* TiTaO$_{4}$ [Cmc2$_{1}$]: MACE-MPA-0 (machine-learned potential) V/N 12.7 A^3/atom